First-principles data

Formula	Symmetry	Theory	Remark	Result
Ba₂HfMnO₆	No. 123	HSEsol	not the ground state	largest spin moment on one atom 3.103 μB
AgCuIn₂	No. 99	rev-vdW-DF2	-	volume 20 Å³ per atom